First-principles data

compound  symmetry  system  functional  result
AlNZr$_2$ MAX phase  -  -  r²SCAN  cell volume per atom 16.4 Å3/atom
AgRhTe$_4$  No. 14  gap: HSE06  Meep, on r²SCAN  two-pitch best-focus delta of the mask 8.2 nm; contrast of the reticle's dense line/space pattern 94.8 %
ordered HgSe$_{0.75}$S$_{0.25}$  No. 154  -  HSE  calculated band gap 1.60 eV
I$_6$MgZr  No. 163  -  r²SCAN+rVV10, without spin-orbit coupling, over all directions  electron effective mass 2.27 m₀
O$_4$Sr$_2$V  No. 227  -  HSE  enthalpy of formation -2.67 eV per atom
AlAs$_2$K$_2$Li  No. 72  -  an optimally tuned hybrid (PBE-based, with a spin-orbit correction)  calculated band gap indirectness (E$_{dir}$ − E$_g$) from the optimally tuned hybrid 0.05 eV
O$_{10}$Sn$_2$Zn$_4$  No. 44  -  r²SCAN  density 4.34 g cm⁻³; decomposition energy (negative if stable) 312 meV atom⁻¹; E$_{coh}$ 3.76 eV per atom
BaCaTi2O6  I4mm, no. 107  -  r²SCAN  optical dielectric constant calculated with r2SCAN 5.00